Computed values

SrCaCo4GaB3 (space group C2) | DFT (r2SCAN) (remark: doubtful: the cell and its end members may not have kept one structure) | mixing enthalpy with respect to F222 SrCaCo4Ga4 and F222 SrCaCo4B4 64.78 meV/atom